Computed values

Formula & Symmetry & System & Functional & Remark & Result \\
\hline
reaction Ru(tmm)(CO)3* → Ru(tmm)(CO)2* + CO* on Ru(10-15) precovered with 2.4 tmm per nm² & - & 1.69 nm² cell, tmm: trimethylenemethane & optB88-vdW//rev-vdW-DF2 & the same calculation in rev-vdW-DF2 missed its lab check on clean surfaces' barriers & energy of the transition state relative to the gas-phase reactant -2.94 eV \\
layered hexagonal (held flat) AlN with Mg on 25% of the cation sites and Hf on 25% of the cation sites, with the dopants filling adjacent basal planes in turn & - & Al$_{24}$Mg$_{12}$Hf$_{12}$N$_{48}$ periodic cell, no epitaxial constraint, relaxed lattice & LDA & not checked against measurements & energy relative to the wurtzite phase -17.5 meV per formula unit \\
zinc blende ZnSe & - & Pd-for-Zn substitution, under the most favourable growth conditions for the dopant, Δμ_Pd = -0.58 eV and Δμ_Zn = -1.5 eV relative to the elemental phases & r2SCAN with HSE06 band edges & not checked against measurements & formation energy with Fermi level at valence band top (charge +1) 1.06 eV; formation energy with Fermi level at valence band top (charge 0) 1.55 eV; formation energy with Fermi level at valence band top (charge -1) 2.99 eV; formation energy with Fermi level at valence band top (charge -2) 5.44 eV; formation energy with Fermi level in mid gap 1.55 eV \\
Al2O3 on GaN(0001) & - & Ga atom (bonded to 3 N at 1.91 to 1.93 Å and 1 O at 1.99 Å; 3.9 Å from the defect's centre; 0.9 Å into the GaN from the interface at the Ga face (0001) of GaN) at an O vacancy with added H (charge +3; 2.7 Å into the amorphous Al2O3 from the interface at the Ga face (0001) of GaN) in a stack & PBEsol ΔSCF on HSE06 geometries & atoms' shifts narrowly missed their lab check; one small model of the interface; the glass has partly ordered; includes a wider rearrangement of the stack; atoms move off their sites; the passivant doesn't stay bonded at the defect & core-level Ga 2p binding-energy shift (relative to the mean line inside the GaN without the defect) 1.17 eV; initial-state part of the Ga 2p shift (relative to the mean line inside the GaN without the defect) 0.96 eV; final-state (screening) part of the Ga 2p shift (relative to the mean line inside the GaN without the defect) 0.21 eV \\
a-In-Zn-O (cation ratio In:Zn = 1:5) & - & Zn atom (bonded to 4 O; 3.63 Å from the defect) at interstitial H (charge -1; as H on metal; nearest metals Zn at 1.6 Å, Zn at 1.7 Å, Zn at 2.4 Å, Zn at 2.5 Å and In at 3.1 Å) & r²SCAN & not checked against measurements; a learned potential made the glass; usually not the lowest form at this charge; without the cell's charged background, about 0.2 eV higher per unit of positive charge; with the core hole its sign may differ & initial-state Zn 1s binding-energy shift (relative to its element's mean in the defect-free film) -0.27 eV; initial-state Zn 1s binding-energy shift (relative to the same atom without the defect) -0.35 eV \\
β-Si$_3$N$_4$(0001) with 6.0 OH/nm² and 6.0 NH/nm² & - & band of the Si-O stretch of OH bonded to Si (3 modes per cell) at the reacting site after the step O-H* + Hf(NMe2)4 → O-Hf(NMe2)3* + HNMe2, slab model with a cell area of 1.5 nm² & rev-vdW-DF2 & the product may have lower forms & mean length of the stretching bonds 1.648 Å \\
amorphous In-Ga oxide (In:Ga = 1:2) & - & O atom (bonded to 4 Ga; 3.87 Å from the defect) at an O vacancy (charge +2; the missing O was bonded to 3 Ga; nearest metals Ga at 1.9 Å, Ga at 2.2 Å, Ga at 2.6 Å, In at 2.8 Å and Ga at 3.1 Å) & r²SCAN & not checked against measurements; a learned potential made the glass; includes a lasting rearrangement of the glass; without the cell's charged background, about 0.2 eV higher per unit of positive charge; with the core hole its sign may differ & initial-state O 1s binding-energy shift (relative to its element's mean in the defect-free film) 0.58 eV; initial-state O 1s binding-energy shift (relative to the same atom without the defect) 0.13 eV \\
ScF3(100) at its fivefold site & - & reaction Sc(NH2)* + 2 F* → Sc vacancy + ScF2(NH2)(g) at a top Sc atom (originally bonded to 5 F), 1.62 nm² cell & ωB97M-V//r2SCAN+rVV10 & not checked against measurements; includes a rearrangement of the surface; the vacancy's form may be peculiar to r2SCAN+rVV10 & desorption energy of the etch product 5.79 eV \\
unfunctionalized TiN(100) & - & ordered monolayer of the alcohol C18H38O (R-OH → RO* + ½ H2, R = octadecyl), Γ = 3.74 molecules nm⁻², 1/cell & r2SCAN+rVV10 on rev-vdW-DF2 geometries & this kind of calculation missed its lab check; such changes were mostly too negative & change in work function on coating 0.16 eV \\
PtAl$_2$ & Fm-3m, #225 & substrate-free layer, 1.67 nm thick, parallel to the (100) plane, 11 atomic planes, both outermost planes Al, [001] transport at 300 K & PBEsol + non-self-consistent spin-orbit coupling on rescaled r2SCAN geometries & not checked against measurements & ballistic conductance per width 14.7 G₀/nm; ballistic conductance per cross-sectional area 0.683 ×10¹⁵ S/m²; ratio to the bulk's ballistic conductance per area 0.786; ratio to the bulk's conductivity (at the same constant relaxation time) 0.657 \\
rhombohedral LaAlO$_3$ & - & La-site vacancy, net magnetization 4 μB (q = +1), 3 μB (q = 0) & DD-r2SCAN & the spin is unsure & transition level above valence band (+1/0) 0.73 eV; transition level below conduction band (+1/0) 5.51 eV \\
Mo(110) surface with a 1/2 ML (2×1) oxygen overlayer in threefold sites & - & Cl atom (bonded to Ta, and to 2 Mo of the surface; one of 2 alike) of intact adsorbed TaCl5, coverage = 0.89/nm2 & PBEsol ΔSCF on r2SCAN+rVV10 geometries & not checked against measurements; at best metastable, as a reacted form is lower & core-level Cl 2p3/2 binding-energy shift (relative to Cl bonded to Ta in gaseous TaCl5, a mean over 5 such atoms, after adding the adsorbate-free surface's work function) -1.87 eV \\